Calculated properties

Formula & Case & Method & Remark & Outward kinetic energy left to the H2O once it has escaped (estimated after a recoil of 0.9462 eV) [eV] & Outward kinetic energy left to the H2O once it has escaped (estimated after a recoil of 1.577 eV) [eV] \\
\hline
HF-modified hydroxylated m-HfO$_2$($\bar{1}$11) (2.3 terminal + 2.3 bridging OH/nm², plus 6.1 HF/nm²) & recoil ejection of H2O from the surface, 0 K, 1.31 nm² cell, kick of H$_2$O as one unit along the outward surface normal, not covalently bound, O outermost & r²SCAN molecular dynamics & not checked against measurements & 0.08 & 0.71 \\